Calculated properties

AgBaErS3 [C2/m] by DFT (PBE) -> enthalpy of formation -1.64 eV/atom